{"compound": "α-cristobalite SiO2(101) slab bearing 4.9 single silanols (≡Si-OH) per square nanometer of surface", "system": "band of the antisymmetric deformation of CH3 bonded to N (8 modes per cell) at the reacting site after the step O-H* + HfCp(NMe2)3 → O-Hf(C5H5)(NMe2)2* + HNMe2, 1.6 nm² cell", "method": "rev-vdW-DF2", "remark": "such values missed their lab check in r2SCAN+rVV10; the product may have lower forms", "harmonic wavenumber (intensity-weighted mean) [cm-1]": 1438}
{"compound": "pre-reactive complex in the gas-phase reaction of C6H5NH2 with SiCl(OSiH3)3 to give HCl and Si(OSiH3)3(NHC6H5)", "system": "singlet; second reactant: a molecular model of a chloride; surface modeled: silica", "method": "ωB97X-D3(BJ)", "H-N distance (bond that the reaction breaks) [Å]": 1.01, "H-N Mayer bond order (bond that the reaction breaks)": 0.96, "Si-Cl distance (bond that the reaction breaks) [Å]": 2.05, "Si-Cl Mayer bond order (bond that the reaction breaks)": 1.14, "H-Cl distance (bond that the reaction forms) [Å]": 2.73, "H-Cl Mayer bond order (bond that the reaction forms)": 0.03}
{"compound": "Ge(110), with one H on each top Ge atom", "system": "etch step (*Ge)(*GeH)GeF2 + HF(g) → (*Ge)GeF3 + *GeH2 (HF breaking the Ge-Ge chain bond; once the site has reacted with 1 HF), 1.36 nm² cell", "method": "transition-state theory on rev-vdW-DF2//r2SCAN+rVV10", "remark": "r2SCAN+rVV10 missed its lab check on barriers", "log10 of the rate of crossing the barrier in s⁻¹ (from the gas at 1 Torr, per free site, 25 °C)": -15.2, "log10 of the rate of crossing the barrier in s⁻¹ (from the gas at 1 Torr, per free site, 250 °C)": -7.6, "log10 of the rate of crossing the barrier in s⁻¹ (from the gas at 1 Torr, per free site, 600 °C)": -3.4, "log10 of the rate constant of crossing the barrier in s⁻¹ (from the adsorbed state, 25 °C)": -10.6, "log10 of the rate constant of crossing the barrier in s⁻¹ (from the adsorbed state, 250 °C)": -1.0, "log10 of the rate constant of crossing the barrier in s⁻¹ (from the adsorbed state, 600 °C)": 4.2}
{"compound": "amorphous InGaZnO4 with a low mass density of 4.75 g cm⁻³", "system": "Zn atom (neighbours O at 1.85, 1.90 and 1.94 Å; nearest metal Ga at 2.99 Å; 2.65 Å from the defect) at interstitial H (charge +1; as a hydroxyl; nearest metals Ga at 2.4 Å, Zn at 2.5 Å, Zn at 2.7 Å, Zn at 2.7 Å and Zn at 3.2 Å)", "method": "r2SCAN meta-GGA", "remark": "not checked against measurements; a learned potential made the glass; without the cell's charged background, about 0.2 eV higher per unit of positive charge; with the core hole its sign may differ", "initial-state Zn 1s binding-energy shift (relative to its element's mean in the defect-free film) [eV]": 0.91, "initial-state Zn 1s binding-energy shift (relative to the same atom without the defect) [eV]": 0.87}
{"compound": "beta-silicon nitride", "system": "As_Si defect", "method": "r2SCAN with HSE06 band edges", "remark": "this method missed its lab check on levels", "zero phonon line (electron capture at charge 0) [eV]": 3.12, "relaxation energy (electron capture at charge 0) [eV]": 2.15, "mean phonon energy (electron capture at charge 0) [meV]": 61, "classical barrier to nonradiative capture (electron capture at charge 0) [eV]": 0.11, "emission width at 300 K (electron capture at charge 0) [eV]": 0.94}
{"compound": "W_6 cluster on 1L-MoSe2", "system": "lowest form found, unreacted with the surface", "method": "DFT (PBEsol)", "remark": "the same calculation in r2SCAN+rVV10 missed its lab check; rests on an intact structure that is metastable against reacting with the surface", "binding energy per atom against isolated adatoms (positive if bound) [eV]": 3.95, "energy to detach one atom as an isolated adatom [eV]": 5.71, "energy to split into adsorbed clusters of 4 and 2 atoms [eV]": 6.70, "energy to split into adsorbed clusters of 3 and 3 atoms [eV]": 7.58}
{"compound": "the aqueous cleavage of the Si-N bond of SiF3-NH2 (a cluster model of silicon nitride) by F⁻", "system": "3 further explicit waters, etchant at 1 mol/L, associative path", "method": "ωB97M-V/SMD//B3LYP-D4", "remark": "this method missed its lab check; no saddle was found, so a constrained structure stands in for it; in ωB97M-V/SMD it lies below a neighboring minimum, so is no barrier from that side", "Gibbs energy of the first transition state relative to the separated reactants (Si-F forms, 25 °C) [kJ/mol]": 27.6}
{"compound": "NaCl-type MgO–BeO superlattice with (110) orientation", "system": "2 and 2 cation planes in turn, stress-free", "method": "DFT-LDA", "remark": "not checked against measurements; the rock-salt cell is probably only metastable", "energy relative to 0.5 rock-salt MgO + 0.5 wurtzite BeO [meV per formula unit]": 456.3}
{"compound": "conversion of [Si(C2HO4)(OH)3(H2O)] to [Si(C2O4)(OH)3]⁻ in water by H⁺ dissociation coupled with H2O elimination", "system": "ligand, in any protonation state: oxalate", "method": "ωB97M-V/SMD//B3LYP-D4 with 12 explicit outer waters plus a DLPNO-CCSD(T) correction found without them", "remark": "the same calculation in ωB97M-V/SMD missed its lab check; the method's mean absolute error on like measurements is 1.9 log units", "pKa at 25 °C": -2.7}
{"compound": "gas-phase dissociative ionization e⁻ + Ti(NCO)(OMe)3 → Ti(NCO)(OMe)2⁺ + OCH3 + 2 e⁻", "method": "B2GP-PLYP-D3(BJ)//ωB97X-D3(BJ)", "remark": "not checked against measurements", "thermochemical threshold energy at 0 K [eV]": 11.22}
{"compound": "Nb5Pd4As4", "space_group": "I4/m, #87", "system": "r2SCAN structure", "method": "r2SCAN with spin–orbit coupling + Boltzmann transport with a constant relaxation time", "remark": "the same calculation in r2SCAN missed its lab check on Hall coefficients for a constant mean free path", "ordinary weak-field Hall coefficient at 295 K (negative if electron-like) (field along a) [×10⁻¹⁰ m³/C]": 1.33, "ordinary weak-field Hall coefficient at 295 K (negative if electron-like) (field along c) [×10⁻¹⁰ m³/C]": 13.6, "ordinary weak-field Hall coefficient at 295 K (negative if electron-like) (averaged over directions) [×10⁻¹⁰ m³/C]": 5.41}
{"compound": "a-In-Ga-O (In:Ga = 3:1) containing an H_i defect", "system": "180-atom sample no. 2, Fermi level at the conduction band minimum, against ½H2", "method": "HSE06 hybrid DFT", "remark": "a learned potential made the glass; not checked against measurements", "formation energy at the most stable site (charge +1) [eV]": -1.40, "formation energy at the most stable site (charge -1, counting only the hydride at -1) [eV]": 0.92, "formation energy at the most stable site (charge -1, as a hydroxyl beside two trapped electrons) [eV]": 0.31}